Simulation summary

HSE06+D3 run on SnGeS3 (P21/c) finished: total magnetic moment per atom = 0.00 μB per atom
r2SCAN meta-GGA run on PrMgSi2 (I41/amd, #141) (remark: 4f moments left out) finished: total magnetic moment per atom = 0.00 μB per atom
HSE06 hybrid DFT run on AgZn2InS4 (I-4) finished: total magnetic moment per atom = 0.00 μB per atom
r2SCAN meta-GGA run on RbAgZrS3 (P21/m, #11) finished: total magnetic moment per atom = 0.00 μB per atom
r2SCAN meta-GGA run on vanadium tetraphosphide (C2/c, #15) finished: total magnetic moment per atom = 0.00 μB per atom
vdW-DF-cx run on Ta2Te3 (C2/m, #12) finished: total magnetic moment per atom = 0.00 μB per atom
HSEsol run on ZrNbO4F (P2221, #17) finished: total magnetic moment per atom = 0.00 μB per atom
r2SCAN+rVV10 run on Ag24RhP7Te32 (P1, #1) finished: total magnetic moment per atom = 0.00 μB per atom
r2SCAN meta-GGA run on LaScCu2Si2 (P-3m1) finished: total magnetic moment per atom = 0.00 μB per atom
r2SCAN meta-GGA run on LaAsO3 (P21/m, #11) finished: total magnetic moment per atom = 0.00 μB per atom
DFT (PBEsol) run on DyNi2As2 (I4/mmm, #139) (remark: 4f moments left out) finished: total magnetic moment per atom = 0.00 μB per atom
r2SCAN+rVV10 run on CuInSnS4 (P4322) finished: total magnetic moment per atom = 0.00 μB per atom
r2SCAN+rVV10 run on PtSe (R-3m, #166) finished: total magnetic moment per atom = 0.00 μB per atom
HSE06 hybrid DFT run on SrBiMnFeO6 (R3, #146) finished: total magnetic moment per atom = 0.80 μB per atom
r2SCAN meta-GGA run on Tc3Fe13 (Amm2, #38) finished: total magnetic moment per atom = 2.05 μB per atom
r2SCAN meta-GGA run on SmSF (P4/nmm) (remark: 4f moments left out) finished: total magnetic moment per atom = 0.00 μB per atom